We ran PBEsol on HSE06 geometries on the Hg_Al defect in wurtzite AlN [P6_3mc] (charge 0, spin 1/2, about C3v symmetry, nucleus: Al with 4 N at 1.89 to 1.92 Å, 7.17 Å from the atom with the most spin) and found that its quadrupole coupling constant C_Q(²⁷Al) is 2.62 MHz and its ∫(ρ↑ − ρ↓) dV over the atom's Voronoi cell is 0.004 electrons.
When an N atom (bonded to 2 C and Zr, and to Ga of the surface) of intact adsorbed ZrCp(NMe2)3 on bare GaAs(110) (coverage 0.74 per nm²) is calculated with HSE06 ΔSCF on r2SCAN+rVV10 geometries (remark: its lab check passed, but had no case like this), the E_B(N 1s) (adsorbate-free surface E_vac = 0, calibrated to one experimental line) is 403.26 eV.
When the reaction CH3OH* → CH2OH* + H* on Ir(211) precovered with 1.6 (Cp) per nm² (1.82 nm² cell) is calculated with optB88-vdW//rev-vdW-DF2 (remark: not checked against measurements), the reaction energy for separately adsorbed reactants and products is -0.64 eV.
When the oxidative attack of peracetic acid on the Ge–Si bond of GeH(SiH3)2–SiH3 (a cluster mimicking SiGe) in aqueous medium (3 further explicit waters, etchant at 1 mol/L, an alternative to the lowest path found, multistep oxidation) is calculated with ωB97M-V/C-PCM//B3LYP-D4 (remark: this method missed its lab check; rough, as a constrained structure stands in for a saddle; ωB97M-V's barriers for Ge and SiGe are far above those from measured etch rates), the maximum Gibbs energy rise from the reactants or any minimum to a later transition state at 25 °C is 122.1 kJ mol⁻¹.
We ran HSE06 on the N_S defect in zincblende ZnS [F-43m] (net spin 1 μB at charge +2 and 0 μB at charge +1) (remark: it has rearranged away from the named sites) and found that its configuration-coordinate difference ΔQ between the q = +2 and q = +1 equilibrium geometries is 6.41 amu^½ Å and its largest atomic displacement between the +2 and +1 charge states is 0.59 Å.
We ran HSE06 on an N vacancy with added 2 H near the interface of Si3N4 on the polar faces of Al0.25Ga0.75N (1.4 Å into the Al0.25Ga0.75N from interface 1, the metal face, (0001), of Al0.25Ga0.75N against Si3N4) (remark: one site in one model; its depth differs with its charge) and found that its M_tot (spin) for charge state 0 is 1 μB and its Hirshfeld spin moment of the Ga atom carrying the most spin, charge state 0 is 0.20 μB.
When tetragonal (P42/nmc) Hf0.5Zr0.5O2 with Mg on 3.12% of the cation sites and Ta on 6.25% of the cation sites (stress-free, one quasi-random Zr15Hf14Ta2MgO64 cell) is calculated with r2SCAN+rVV10 (remark: not checked against measurements; the tetragonal cell is distorted, and is tetragonal only on average; the atoms moved further after the cell was relaxed, which leaves some stress), the average ion-clamped dielectric constant ε_∞ is 4.92.
We ran ωB97M-V/C-PCM//B3LYP-D4 with no outer waters on the reaction of [Au(C2H4O2)(OH)(H2O)2]²⁺ with C2H3O2⁻ in water to give [Au(C2H3O2)2(H2O)2]⁺ and H2O (ligand, in any protonation state: acetate) (remark: the same calculation in ωB97M-V/SMD missed its lab check) and found that its log₁₀ K_bind (25 °C) is 28.0.
We ran r²SCAN on an H atom (neighbours Ga at 1.67 Å (which has 3 O), Zn at 1.75 Å (3 O); nearest O at 2.79 and 2.94 Å) at an O vacancy holding one H (charge 0; as H on metal; the missing O was bonded to 2 Ga and 1 Zn; nearest metals Ga at 2.0 Å, Zn at 2.0 Å, Ga at 2.1 Å, Ga at 3.4 Å and Zn at 3.9 Å) in a-In–Ga–Zn–O with cation ratio In:Ga:Zn = 1:3:2 (remark: a learned potential made the glass; this form is never the stable one in HSE06) and found that its local s spin magnetization inside the PAW sphere is 0.013 electrons.
We ran r2SCAN on HSE06 geometries on interstitial K in α-quartz SiO2 [P3221] (charge 0, spin 1/2, about C1 symmetry) (remark: this charge is never the stable one) and found that its N↑ − N↓ summed over all K atoms is 0.00 electrons, its N↑ − N↓ summed over all O atoms is 0.41 electrons and its N↑ − N↓ summed over all Si atoms is 0.59 electrons.
When an O atom (bonded to 2 In, 1 Ga and 1 Zn; 3.13 Å from the defect) at an O vacancy holding two H (charge 0; as two H on metals; the missing O was bonded to 1 In and 2 Ga; nearest metals Ga at 2.0 Å, Ga at 2.2 Å, In at 2.7 Å, In at 3.4 Å and In at 3.6 Å) in a-In–Ga–Zn–O with cation ratio In:Ga:Zn = 3:1:1 is calculated with r²SCAN (remark: not checked against measurements; a learned potential made the glass; with the core hole its sign may differ), the initial-state O 1s core-level shift (CLS) from the mean O binding energy in the defect-free film is -0.30 eV and the O 1s binding energy shift without final-state effects, relative to the same atom in the absence of the defect is 0.02 eV.
We ran r2SCAN ΔSCF on a metal with a share of the trapped electrons at an O vacancy holding one H (charge -1; with two electrons trapped on metals) in a-In–Ga–Zn–O with cation ratio In:Ga:Zn = 1:4:1 (remark: not checked against measurements; a learned potential made the glass; without the cell's charged background, about 0.2 eV higher per unit of positive charge; some sites may ionize in a larger cell; some sites include a lasting rearrangement of the glass; most sites are probably less stable than at charge +1) and found that its minimum In 3d core-level binding-energy shift over 11 In sites (relative to the In mean in the defect-free film) is -1.40 eV, its shift in In 3d core-electron binding energy (ΔCEBE) from the In average of the film without defects, maximum of 11 indium sites is 0.08 eV, its In 3d XPS binding-energy shift from the element's average in the defect-free film (mean over the 5 sites 4-fold coordinated by O) is -0.36 eV, its In 3d XPS binding-energy shift from the element's average in the defect-free film (mean over the 3 sites 5-fold coordinated by O) is -0.88 eV, its average Zn 2p binding energy shift for 4 sites occupied by Zn, with respect to the Zn average in the defect-free film is -0.04 eV and its minimum Zn 2p core-level binding-energy shift over 4 Zn sites (relative to the Zn mean in the defect-free film) is -0.51 eV.
We ran transition-state theory with Eckart tunneling on ωB97M-V//ωB97X-D3(BJ) (ωB97X-V for some structures) on the silylation channel of the gas-phase MoOF4 + SiH2Cl2 reaction leading to MoO(SiHCl2)F3 + HF (remark: not checked against measurements) and found that its log10 of the reaction efficiency k/k_coll at 100 °C in the high-pressure limit is -32.3, its log10 of the reaction efficiency k/k_coll at 200 °C in the high-pressure limit is -26.6, its log10 of the reaction efficiency k/k_coll at 300 °C in the high-pressure limit is -22.8 and its log10 of the reaction efficiency k/k_coll at 400 °C in the high-pressure limit is -20.1.
We ran DD-PBE0 on HSE06 geometries on interstitial Ru in wurtzite GaN [P63mc] (charge +1, spin 1/2, about Cs symmetry, nucleus: Ru with 6 N at 2.21 to 2.50 Å and 6 Ga at 2.28 to 2.69 Å, part of the defect and with the most spin) (remark: this charge is never the stable one) and found that its ∫(ρ↑ − ρ↓) dV over the atom's Voronoi cell is 0.719 electrons.
We ran r2SCAN+rVV10 on the reaction Zn-O + HCl → Zn-Cl + H-O of one molecule with one Zn-O bond in a-ZnSnO3 (lowest found in a search over such bonds) (remark: this method missed its lab check on reaction energies; a learned potential made the glass; the search is unsure in glasses with a metal; includes a lasting rearrangement of the glass) and found that its product-state energy with the free molecule plus empty glass as the zero of energy (negative = more stable) is -0.62 eV.
When a single Sn adatom on 1L h-BN (unreacted with the surface) is calculated with PBEsol (remark: the same calculation in r2SCAN+rVV10 missed its lab check; the program warned about an electronic state), the adatom adsorption energy vs. free atom, sign chosen so that positive means bound is 0.49 eV.
When Al on Hf's site next to Lu on Hf's site in monoclinic HfO2 [P21/c] (charge -1, spin 1/2, about C1 symmetry, nucleus: Hf with 7 O at 2.03 to 2.28 Å, 3.72 Å from the atom with the most spin) is calculated with DD-PBE0 on HSE06 geometries (remark: this charge is never the stable one), the ∫(ρ↑ − ρ↓) dV over the atom's Voronoi cell is 0.000 electrons.
We ran HSE06 on Pd hopping between interstitial positions in zincblende BAs (path: the lowest for long-range travel, charge 0) (remark: not checked against measurements) and found that its lowest eigenvalue of the saddle-point elastic dipole tensor relative to the orientation-averaged ground state (positive for lattice expansion) is -2.6 eV, its intermediate principal component of the activation elastic dipole, saddle point minus orientation-averaged ground state (positive if it expands the crystal) is -0.6 eV and its maximum eigenvalue of the elastic dipole difference P_saddle − ⟨P_gs⟩, with ⟨ ⟩ the average over orientations (positive = expansive) is 1.4 eV.
When the gas-phase dissociative ionization e⁻ + Sc(allyl)3 → Sc(allyl)2⁺ + allyl + 2 e⁻ is calculated with r2SCAN-D4//ωB97X-D3(BJ) (remark: not checked against measurements), the thermochemical reaction threshold ΔE(0 K) is 8.09 eV.
When an In atom (with a share of the trapped electrons; neighbours O at 2.16, 2.20, 2.22 and 2.22 Å; nearest metal In at 2.87 Å; 2.96 Å from the defect) at an O vacancy holding one H (charge -1; as H on metal; the missing O was bonded to 1 In and 2 Ga; nearest metals Ga at 1.8 Å, In at 2.1 Å, Ga at 2.4 Å, In at 3.0 Å and Ga at 3.6 Å) in amorphous indium gallium oxide with an atomic In:Ga ratio of 1:2 is calculated with LAK on r2SCAN geometries (remark: such values missed their lab check, which had only other elements; a learned potential made the glass; it may ionize in a larger cell; metals trap two of the electrons, and in HSE06 such forms are almost never as stable as charge +1), the QCC C_Q for In-115 is 216 MHz and the EFG asymmetry parameter η is 0.48.
We ran ωB97M-V/SMD//B3LYP-D4 on the fourth transition state in the aqueous cleavage of the Si-Si bond of Si(OH)F-Si on an edge of a ten-atom cage cut from silicon and capped with H, as on a (100) face (a cluster model of silicon) by acid hydrolysis with H3O⁺ (3 further explicit waters, etchant at 1 mol/L, associative path; at this point: 2 H transfers) and found that its q_IAO(central Si) is 1.61 e and its net atomic charge of the leaving Si from IAO population analysis is -0.31 e.
We ran PBEsol on HSE06 geometries on C_Si-O_C in 3C-SiC (3C polytype, charge +1, spin 1/2, about C3v symmetry, nucleus: C with 4 Si at 1.88 to 1.89 Å, 4.4 Å from the atom with the most spin, mean of 3 alike) and found that its isotropic ¹³C hyperfine coupling constant is 24.4 MHz, its axial component b of the carbon-13 hyperfine tensor (A∥ = a + 2b) is 0.69 MHz and its ∫(ρ↑ − ρ↓) dV over the atom's Voronoi cell is 0.011 electrons.
We ran PBEsol ΔSCF on r2SCAN+rVV10 geometries on a C atom (bonded to H, N and C; one of 2 alike) of intact adsorbed pyridine on F-capped Si(111) with F bonded 1:1 to the top-layer Si atoms (coverage 0.87 per nm²) (remark: an idealized termination; less sure, as electrons probably drifted into a level that the hole pulls down) and found that its E_B(C 1s) (adsorbate-free surface E_vac = 0, calibrated to one experimental line) is 292.40 eV.
When wurtzite AlN with Mg on 16.7% of the cation sites and Ti on 16.7% of the cation sites ((0001) film at -2% biaxial strain, one quasi-random Al32Mg8Ti8N48 cell, uniform polarization reversal through the layered hexagonal structure) is calculated with r²SCAN (remark: not checked against measurements), the switching barrier E_b is 415.7 meV per formula unit, the energy offset of the reversed-polarization state from the starting state, without dopant migration is -0.8 meV per formula unit and the P_sp (half the switching charge along c) is 134.8 μC/cm².